compound & symmetry & method & result \\
\hline
orthorhombic Y5Pd6In11 & Cmmm, orthorhombic & DFT-r2SCAN & In 5p PDOS per atom integrated over occupied states 2.2; mean energy of the filled indium 5p states measured from the Fermi level -3.08 eV \\
Li3PmY2S6 & C2/m & DFT-r2SCAN & Pm 5d PDOS per atom integrated over occupied states 1.8; Y 4d PDOS per atom integrated over occupied states 1.8; S 3p PDOS per atom integrated over occupied states 4.9; occupied S 3p band center relative to the valence band maximum -1.72 eV \\
orthorhombic strontium thiogallate & Fddd, orthorhombic & DFT-r2SCAN & Ga 4s PDOS per atom integrated over occupied states 0.9; occupied Ga 4s band center relative to the valence band maximum -7.04 eV; Ga 4p PDOS per atom integrated over occupied states 1.7; S 3p PDOS per atom integrated over occupied states 4.8; occupied S 3p band center relative to the valence band maximum -1.81 eV \\
triclinic (NH4)2Nd2(CO3)(C2O4)3·2H2O & P-1, triclinic & r2SCAN+rVV10 & C 2p PDOS per atom integrated over occupied states 1.8; occupied C 2p band center relative to the valence band maximum -6.25 eV; O 2p PDOS per atom integrated over occupied states 4.7; occupied O 2p band center relative to the valence band maximum -3.27 eV \\
monoclinic Hf3Cu4Ga2 & C2/m, monoclinic & DFT-r2SCAN & Hf 5d PDOS per atom integrated over occupied states 3.1; mean energy of the filled hafnium 5d states measured from the Fermi level -2.40 eV; Cu 3d PDOS per atom integrated over occupied states 9.6; mean energy of the filled copper 3d states measured from the Fermi level -3.43 eV; Ga 4s PDOS per atom integrated over occupied states 1.2; mean energy of the filled gallium 4s states measured from the Fermi level -7.07 eV \\
rhombohedral Cu2Au2Zn3 & R-3m, rhombohedral & DFT-r2SCAN & Cu 3d PDOS per atom integrated over occupied states 9.8; mean energy of the filled copper 3d states measured from the Fermi level -2.84 eV; Au 5d PDOS per atom integrated over occupied states 9.8; mean energy of the filled gold 5d states measured from the Fermi level -5.25 eV; Zn 3d PDOS per atom integrated over occupied states 10; mean energy of the filled zinc 3d states measured from the Fermi level -7.93 eV \\
trigonal PbUHfO6 & P-31c, trigonal & DFT-r2SCAN & Pb 6s PDOS per atom integrated over occupied states 1.9; occupied Pb 6s band center relative to the valence band maximum -5.45 eV; Pb 6p PDOS per atom integrated over occupied states 0.8; occupied Pb 6p band center relative to the valence band maximum -3.36 eV; U 6d PDOS per atom integrated over occupied states 1.7; occupied U 6d band center relative to the valence band maximum -3.76 eV \\
tetragonal La4CoSb2 & I4/mmm, tetragonal & r2SCAN+rVV10 & Sb 5s PDOS per atom integrated over occupied states 1.5; mean energy of the filled antimony 5s states measured from the Fermi level -9.28 eV; Sb 5p PDOS per atom integrated over occupied states 3.8; mean energy of the filled antimony 5p states measured from the Fermi level -2.53 eV \\
monoclinic Li3MnRuO6 & C2, monoclinic & r2SCAN+U & Mn 3d PDOS per atom integrated over occupied states 4.8; occupied Mn 3d band center relative to the valence band maximum -4.23 eV; Ru 4d PDOS per atom integrated over occupied states 5.6; occupied Ru 4d band center relative to the valence band maximum -4.23 eV; O 2p PDOS per atom integrated over occupied states 5.0; occupied O 2p band center relative to the valence band maximum -3.08 eV \\
monoclinic Pb2TcF8 & C2/m, monoclinic & DFT-r2SCAN & Pb 6s PDOS per atom integrated over occupied states 1.9; occupied Pb 6s band center relative to the valence band maximum -5.11 eV; Pb 6p PDOS per atom integrated over occupied states 0.6; occupied Pb 6p band center relative to the valence band maximum -4.24 eV; Tc 4d PDOS per atom integrated over occupied states 4.5; occupied Tc 4d band center relative to the valence band maximum -3.19 eV \\
La2AgIn3 & Cm & DFT-r2SCAN & In 5s PDOS per atom integrated over occupied states 1.1; mean energy of the filled indium 5s states measured from the Fermi level -5.78 eV; In 5p PDOS per atom integrated over occupied states 2.2; mean energy of the filled indium 5p states measured from the Fermi level -2.16 eV \\
La3YNi2 & C2/m & DFT-r2SCAN & La 5d PDOS per atom integrated over occupied states 2.4; mean energy of the filled lanthanum 5d states measured from the Fermi level -1.41 eV; La 4f PDOS per atom integrated over occupied states 0.2; mean energy of the filled lanthanum 4f states measured from the Fermi level -1.33 eV; Y 4d PDOS per atom integrated over occupied states 1.9; mean energy of the filled yttrium 4d states measured from the Fermi level -1.40 eV \\
hexagonal La3In3AlGe2 & P-62m, hexagonal & DFT-r2SCAN & In 5p PDOS per atom integrated over occupied states 1.9; mean energy of the filled indium 5p states measured from the Fermi level -3.21 eV; Al 3p PDOS per atom integrated over occupied states 2.0; mean energy of the filled aluminum 3p states measured from the Fermi level -3.55 eV; Ge 4s PDOS per atom integrated over occupied states 1.4; mean energy of the filled germanium 4s states measured from the Fermi level -8.55 eV \\
hexagonal Ba5SrCa5 & P-6m2, hexagonal & DFT-r2SCAN & Ba 5p PDOS per atom integrated over occupied states 6.0; mean energy of the filled barium 5p states measured from the Fermi level -14.87 eV \\
tetragonal Pt2NiGe & I4/mcm, tetragonal & DFT-r2SCAN & Pt 5d PDOS per atom integrated over occupied states 9.0; mean energy of the filled platinum 5d states measured from the Fermi level -3.98 eV; Ni 3d PDOS per atom integrated over occupied states 8.9; mean energy of the filled nickel 3d states measured from the Fermi level -1.62 eV; Ge 4s PDOS per atom integrated over occupied states 1.5; mean energy of the filled germanium 4s states measured from the Fermi level -9.64 eV \\
BaSrAu4 & Immm & DFT-r2SCAN & Ba 5p PDOS per atom integrated over occupied states 6.0; mean energy of the filled barium 5p states measured from the Fermi level -13.90 eV; Au 5d PDOS per atom integrated over occupied states 9.8; mean energy of the filled gold 5d states measured from the Fermi level -4.44 eV \\